Computed values

1. MgZn2Cl6 (I2_12_12_1, #24): r2SCAN+rVV10 density ρ 2.73 g/cm3, decomposition energy (negative if stable) 45 meV/atom, cohesive energy 3.10 eV per atom
2. In8CAs7S31F (P1, #1): r2SCAN+rVV10 density ρ 3.42 g/cm3, decomposition energy (negative if stable) 118 meV/atom, cohesive energy 3.39 eV per atom
3. NaAg (Fm-3m, #225): r2SCAN+rVV10 mean atomic volume 26.2 Å³/atom
4. Ba2Nb2O7 (Cmc2_1, #36): PBEsol density ρ 5.93 g/cm3, decomposition energy (negative if stable) 6 meV/atom
5. FrGaSiO4 (Pna2_1, #33): r2SCANh net magnetization 0.00 Bohr magnetons per atom
6. MnPd5Cd4 (P4/mmm, #123): r2SCAN net magnetization 0.00 Bohr magnetons per atom
7. MnPd5Cd2 (C2/m, #12), (001) surface: r2SCAN adsorption energy of the undissociated H2S molecule with the r²SCAN meta-GGA -0.38 eV
8. BiTeI (P3m1, #156): r2SCAN+D4 net magnetization 0.00 Bohr magnetons per atom